DFT results

According to rev-vdW-DF2, an ordered monolayer of the alcohol C10H5F17O (R-OH → RO* + H*, R = 1H,1H,2H,2H-perfluorodecyl, H* on a surface anion) on bare GaN(10-10) (remark: this kind of calculation missed its lab check) has a coverage Γ of lowest E per molecule (tested at 2.03, 2.43 and 3.04) of 2.03 molecules/nm².
At the r2SCAN+rVV10 on rev-vdW-DF2 geometries level, an ordered monolayer of the phosphonic acid C8H19O3P (R-PO(OH)2 → RPO3H* + ½ H2, R = octyl) on clean platinum (111) surface (remark: this kind of calculation missed its lab check; at one density or more, includes a rearrangement of the surface) shows a coverage Γ of lowest E per molecule (tested at 3.75, 4.28 and 5) of 3.75 molecules/nm².
According to rev-vdW-DF2, an ordered monolayer of the phosphonic acid C4H11O3P (R-PO(OH)2 → RPO3H* + ½ H2, R = butyl) on bare NiAl(110) (remark: this kind of calculation missed its lab check) has a most favorable packing density by energy per molecule (3.46 or 4.33) of 4.33 molecules/nm².
According to rev-vdW-DF2, an ordered monolayer of the carboxylic acid C13H26O2 (R-COOH → RCOO* + ½ H2, R = dodecyl) on clean ruthenium (10-10) surface (remark: this kind of calculation missed its lab check) has a most favorable packing density by energy per molecule (3.49 or 4.36) of 4.36 molecules/nm².
At the r2SCAN+rVV10 on rev-vdW-DF2 geometries level, an ordered monolayer of the thiol C8H18S (R-SH → RS* + H*, R = octyl, H* on a surface anion) on pristine RuO₂(110) (remark: this kind of calculation missed its lab check; r2SCAN+rVV10's magnetism here may be an artefact; at one density or more, a packing that reacted further is lower, so the layer may not last; at one density or more, without spin, though the layer may be magnetic) shows a coverage Γ of lowest E per molecule (tested at 2.55, 3.4 and 5.1) of 2.55 molecules/nm².
According to optB88-vdW on rev-vdW-DF2 geometries, an ordered monolayer of C6H6O (R-OH → RO* + ½ H2, R = phenyl) on clean gold (111) surface (remark: this kind of calculation missed its lab check; without the herringbone reconstruction) has a coverage Γ of lowest E per molecule (tested at 3.43, 3.92 and 4.58) of 3.92 molecules/nm².
At the r2SCAN+rVV10 on rev-vdW-DF2 geometries level, an ordered monolayer of the carboxylic acid C13H23F3O2 (R-COOH → RCOO* + ½ H2, R = 12,12,12-trifluorododecyl) on bare Ni(111) (remark: this kind of calculation missed its lab check) shows a coverage Γ of lowest E per molecule (tested at 3.21, 3.85 and 4.81) of 3.85 molecules/nm².
According to rev-vdW-DF2, an ordered monolayer of the carboxylic acid C11H5F17O2 (R-COOH → RCOO* + ½ H2, R = 1H,1H,2H,2H-perfluorodecyl) on bare Nb(110) (remark: this kind of calculation missed its lab check; at one density or more, a carboxylate has bent over, and binds through its carbon too) has a coverage Γ of lowest E per molecule (tested at 2.61, 3.26 and 3.72) of 3.26 molecules/nm².
According to BEEF-vdW on rev-vdW-DF2 geometries, an ordered monolayer of the alcohol C4H10O (R-OH → RO* + H*, R = butyl, H* on a surface anion) on uncoated rutile-phase TiO₂(110) (remark: this kind of calculation missed its lab check; sensitive to the slab's thickness; at one density or more, not every molecule is bonded to the surface; at one density or more, protons moved, so the layer isn't quite the equation's product) has a coverage Γ of lowest E per molecule (tested at 2.61, 3.49 and 5.23) of 3.49 molecules/nm².
According to optB88-vdW on rev-vdW-DF2 geometries, an ordered monolayer of the phosphonic acid C6H7O3P (R-PO(OH)2 → RPO3H* + ½ H2, R = phenyl) on clean palladium (111) surface (remark: this kind of calculation missed its lab check; r2SCAN+rVV10's magnetism here may be an artefact; at one density or more, without spin, though the layer may be magnetic) has a coverage Γ of lowest E per molecule (tested at 3.81, 4.36 and 5.09) of 3.81 molecules/nm².
According to rev-vdW-DF2, an ordered monolayer of the carboxylic acid C13H10O2 (R-COOH → RCOO* + ½ H2, R = biphenyl-4-yl) on clean iridium (111) surface (remark: this kind of calculation missed its lab check) has a coverage Γ of lowest E per molecule (tested at 3.93, 4.49 and 5.24) of 4.49 molecules/nm².
According to rev-vdW-DF2, an ordered monolayer of the sulfonic acid C6H6O3S (R-SO3H → RSO3* + ½ H2, R = phenyl) on pristine RuAl(110) (remark: this kind of calculation missed its lab check; r2SCAN+rVV10's magnetism here may be an artefact; at one density or more, a ring has leant over, and binds through its carbons) has a most favorable packing density by energy per molecule (3.19 or 3.99) of 3.19 molecules/nm².
According to r2SCAN+rVV10 on rev-vdW-DF2 geometries, an ordered monolayer of the alkene C20H40 (Ge-H* + R-CH=CH2 → Ge-CH2CH2R*, R = octadecyl) on H-terminated Ge(111) (one H per surface Ge atom) (remark: this kind of calculation missed its lab check) has a most favorable packing density by energy per molecule (3.61 or 4.81) of 4.81 molecules/nm².
At the rev-vdW-DF2 level, an ordered monolayer of the carboxylic acid C5H10O2 (R-COOH → RCOO* + H*, R = butyl, H* on a surface anion) on clean alpha-Al₂O₃ (1-102) (remark: this kind of calculation missed its lab check) shows a most favorable packing density by energy per molecule (2.74 or 4.11) of 4.11 molecules/nm².
At the optB88-vdW on rev-vdW-DF2 geometries level, an ordered monolayer of the phosphonic acid C6H2F5O3P (R-PO(OH)2 → RPO3H* + H*, R = pentafluorophenyl, H* on a surface anion) on pristine m-WO₃(001) (remark: this kind of calculation missed its lab check; at one density or more, protons moved, so the layer isn't quite the equation's product) shows a most favorable packing density by energy per molecule (1.84 or 3.69) of 3.69 molecules/nm².
According to rev-vdW-DF2, an ordered monolayer of C6H6O (R-OH → RO* + H*, R = phenyl, H* on a surface anion) on bare tetragonal SrTiO3(001), TiO2-ended (remark: this kind of calculation missed its lab check) has a coverage Γ of lowest E per molecule (tested at 2.2, 3.3 and 4.95) of 2.20 molecules/nm².
At the r2SCAN+rVV10 on rev-vdW-DF2 geometries level, an ordered monolayer of the alcohol C4H10O (R-OH → RO* + ½ H2, R = butyl) on bare Mo(110) (remark: this kind of calculation missed its lab check) shows a coverage Γ of lowest E per molecule (tested at 3.58, 4.09 and 4.77) of 3.58 molecules/nm².
At the r2SCAN+rVV10 on rev-vdW-DF2 geometries level, an ordered monolayer of the sulfonic acid C4H10O3S (R-SO3H → RSO3* + ½ H2, R = butyl) on clean rhodium (111) surface (remark: this kind of calculation missed its lab check) shows a coverage Γ of lowest E per molecule (tested at 3.22, 4.02 and 4.6) of 3.22 molecules/nm².
According to optB88-vdW on rev-vdW-DF2 geometries, an ordered monolayer of the thiol C6H6S (R-SH → RS* + ½ H2, R = phenyl) on clean copper (110) surface (remark: this kind of calculation missed its lab check; without the metal adatoms that real thiolates bind; at one density or more, a ring has leant over, and binds through its carbons) has a coverage Γ of lowest E per molecule (tested at 3.19, 3.72 and 4.46) of 3.19 molecules/nm².
According to optB88-vdW on rev-vdW-DF2 geometries, an ordered monolayer of the silanetriol C8H20O3Si (O-H* + R-Si(OH)3 → O-Si(OH)2R* + H2O, R = octyl) on hydroxylated m-HfO₂(-111) surface, 2.3 terminal OH groups and 2.3 bridging OH groups per nm² (remark: this kind of calculation missed its lab check; the silanes aren't cross-linked; at one density or more, protons moved, so the layer isn't quite the equation's product; at one density or more, includes a rearrangement of the surface) has a most favorable packing density by energy per molecule (2.29 or 4.58) of 2.29 molecules/nm².
At the r2SCAN+rVV10 on rev-vdW-DF2 geometries level, an ordered monolayer of the phosphonic acid C6H7O3P (R-PO(OH)2 → RPO3H* + H*, R = phenyl, H* on a surface anion) on uncoated wurtzite-phase ZnO (10-10) (remark: this kind of calculation missed its lab check; at one density or more, protons moved, so the layer isn't quite the equation's product) shows a coverage Γ of lowest E per molecule (tested at 2.39, 2.98 and 3.98) of 2.39 molecules/nm².
According to rev-vdW-DF2, an ordered monolayer of the phosphonic acid C6H7O3P (R-PO(OH)2 → RPO3H* + H*, R = phenyl, H* on a surface anion) on uncoated rutile-phase SnO₂(110) (remark: this kind of calculation missed its lab check; sensitive to the slab's thickness; at one density or more, not every molecule is bonded to the surface; at one density or more, protons moved, so the layer isn't quite the equation's product; at one density or more, a proton has passed between the heads, so the equation gives their average form) has a coverage Γ of lowest E per molecule (tested at 2.33, 3.11 and 4.66) of 2.33 molecules/nm².
According to rev-vdW-DF2, an ordered monolayer of the phosphonic acid C18H39O3P (R-PO(OH)2 → RPO3* + H2, R = octadecyl) on clean aluminum (111) surface (remark: this kind of calculation missed its lab check; at one density or more, the molecules pull a cation off the surface, and may etch it) has a coverage Γ of lowest E per molecule (tested at 3.63, 4.15 and 4.84) of 4.84 molecules/nm².
According to r2SCAN+rVV10 on rev-vdW-DF2 geometries, an ordered monolayer of the thiol C7H8S (R-SH → RS* + ½ H2, R = benzyl) on clean tantalum (110) surface (remark: this kind of calculation missed its lab check; at one density or more, a packing with broken molecules is lower, so the layer may not last; at one density or more, a ring has leant over, and binds through its carbons) has a coverage Γ of lowest E per molecule (tested at 3.72, 4.35 and 5.21) of 3.72 molecules/nm².
According to r2SCAN+rVV10 on rev-vdW-DF2 geometries, an ordered monolayer of the sulfonic acid C4H10O3S (R-SO3H → RSO3* + H*, R = butyl, H* on a surface anion) on pristine m-ZrO₂(-111) (remark: this kind of calculation missed its lab check) has a most favorable packing density by energy per molecule (2.25 or 4.51) of 2.25 molecules/nm².
At the r2SCAN+rVV10 on rev-vdW-DF2 geometries level, an ordered monolayer of the thiol C6H6S (R-SH → RS* + H*, R = phenyl, H* on a surface anion) on pristine MgO(100) (remark: this kind of calculation missed its lab check; at one density or more, protons moved, so the layer isn't quite the equation's product) shows a coverage Γ of lowest E per molecule (tested at 3.25, 3.79 and 4.55) of 3.25 molecules/nm².
According to r2SCAN+rVV10 on rev-vdW-DF2 geometries, an ordered monolayer of the carboxylic acid C3H6O2 (R-COOH → RCOO* + H*, R = ethyl, H* on a surface anion) on bare AlN(10-10) (remark: this kind of calculation missed its lab check) has a coverage Γ of lowest E per molecule (tested at 2.59, 3.24 and 4.32) of 2.59 molecules/nm².
At the optB88-vdW on rev-vdW-DF2 geometries level, an ordered monolayer of the amine C4H11N (R-NH2 → RNH2*, R = butyl) on unpassivated (010) face of β-Ga₂O₃ (remark: this kind of calculation missed its lab check; at one density or more, includes a rearrangement of the surface) shows a coverage Γ of lowest E per molecule (tested at 1.46, 2.91 and 4.37) of 1.46 molecules/nm².
At the rev-vdW-DF2 level, an ordered monolayer of the phosphonic acid C6H7O3P (R-PO(OH)2 → RPO3H* + ½ H2, R = phenyl) on Ta-terminated (0001) face of θ-TaN (remark: this kind of calculation missed its lab check; at one density or more, a packing with broken molecules is lower, so the layer may not last; at one density or more, not every molecule is bonded to the surface; at one density or more, a ring has leant over, and binds through its carbons; at one density or more, a proton has passed between the heads, so the equation gives their average form; at one density or more, a packing that reacted further is lower, so the layer may not last) shows a coverage Γ of lowest E per molecule (tested at 3.36, 3.84 and 4.48) of 3.84 molecules/nm².